| Formula | Space group | Theory | Silver orbital moment m$_{orb}$ for the [0.53 0 1] spin direction [μB] | Manganese orbital moment m$_{orb}$ for the [0.53 0 1] spin direction [μB] | Vanadium orbital moment m$_{orb}$ for the [0.53 0 1] spin direction [μB] |
|---|---|---|---|---|---|
| AgMnV$_{2}$O$_{7}$ | C2 | r²SCAN with spin–orbit coupling | 0.002 | -0.005 | -0.001 |